Crystal; Symmetry; Case; Method; Remark; Result; experiment
Mg4TeSe3; P-43m; -; PBEsol; -; computed band gap 2.02 eV; -
PbTiO3 (lead titanium oxide); Pm-3m, cubic; lattice fixed to that of PbZrO3; GW (G0W0 from PBE); -; computed band gap 2.56 eV; -
La-Y-Pt-Bi compound LaY3Pt4Bi4; Cm, monoclinic; (001) plane strained biaxially by +2.4%, remaining dimensions unchanged; PET-OMAD-S (machine-learned potential); -; "energy relative to the unstrained cell 17.77 meV/atom; mean in-plane stress, positive in tension 4.429 GPa"; -
NiCoGeSi; Pmn2_1, orthorhombic; -; PBEsol; doubtful: it includes the strain energy of another functional's geometry; formation energy -0.45 eV per atom; -
yttrium iron boride (Y4Fe13B4); Cmmm, orthorhombic; -; PBE; -; volume 14.2 Å³ per atom; -
lithium aluminum zirconium selenide (LiAlZr2Se6); Pmm2, orthorhombic; P = 2 GPa; HSE06@PBE; -; computed band gap 1.53 eV; -
Tl3AsSe3; R3m; -; LDA; -; computed smallest direct gap 0.662 eV; band gap 1.3 eV
NbS2Cl2; C2/m, monoclinic; -3.6% uniaxial deformation along [001], cell otherwise fixed; PBE+D3(BJ); doubtful; electron effective mass 0.88 electron masses; -
Mo2S3Se; Pm; -; PBE; doubtful: it includes the strain energy of another functional's geometry; formation energy -0.83 eV per atom; -
bismuth scandium sulfide (BiScS3); -; freestanding sheet; PBEsol; -; computed smallest direct gap 2.158 eV; -
TiSiP2I2; Pm, monoclinic; P = 2 GPa; rev-vdW-DF2; -; volume 23.5 Å³ per atom; -
ordered HfS0.5Se1.5; Cm, monoclinic; -; rev-vdW-DF2; -; "density 7.172 g/cm³; mean distance to the nearest neighbour 2.607 Å; lattice constant a 13.78 Å; lattice constant b 3.703 Å; lattice constant c 6.411 Å; β of the conventional cell 117.7 °"; -
cerium lanthanum oxide (Ce2LaO3); P-3m1, trigonal; -; SevenNet-0 (machine-learned potential); -; lowest optical phonon at the zone centre (negative if imaginary) 85.89 cm⁻¹; -
InGa3P4; R3m; -; PET-OMat-S (machine-learned potential); -; volume 22.2 Å³ per atom; -
SiO2 (silicon dioxide); C2, monoclinic; [010] axis strained uniaxially by -3%; PBEsol; -; "energy relative to the unstrained cell 3.353 meV/atom; uniaxial stress, positive in tension -1.957 GPa"; -
Ir-Ni compound IrNi; P4/mmm, tetragonal; lattice fixed to that of CoNi; PBEsol; -; magnetic moment 0.00 μB per atom; -
MoO3 (molybdic oxide); -; freestanding sheet; PBE; -; "lattice constant a 3.679 Å; lattice constant b 3.929 Å; mean distance to the nearest neighbour 1.766 Å; height between the outermost atoms 6.384 Å; shortest distance from Mo to its first shell of neighbours 1.680 Å"; -
Co2PtNi; Pmmm; -; LDA; doubtful: it includes the strain energy of another functional's geometry; formation energy 0.03 eV per atom; -
Tl3SbCl6; Fm-3m, cubic; P = 6 GPa; PBE; -; "lattice constant a 10.57 Å; density 5.329 g/cm³; mean distance to the nearest neighbour 2.809 Å; shortest distance from Tl to its first shell of neighbours 2.731 Å; longest distance from Tl to its first shell of neighbours 3.738 Å; change in volume -18.53 %"; -
BiCs2AsO4; C2, monoclinic; lattice fixed to that of Cs2BiSbO4; PBE; doubtful; hole mass (harmonic mean over directions) 3.355 m_e; -
K2PdAs2; Cmcm; -; PET-OMat-S (machine-learned potential); -; formation energy -0.49 eV per atom; -
Ba2CsPI2; P-6m2, hexagonal; +3.38% [0001]/[11-20] shear strain; PBE+D3; -; electron effective mass 0.32 electron masses; -
NbTaCN; Cm, monoclinic; [100] axis strained uniaxially by -2.4%; r2SCAN; -; "density of states within about 0.2 eV of the Fermi level 0.497 states/eV per atom; mean Fermi velocity 3.528 10⁵ m/s"; -
AgBiOTe; P4/nmm; -; SevenNet-l3i5 (machine-learned potential); -; volume 21.8 Å³ per atom; -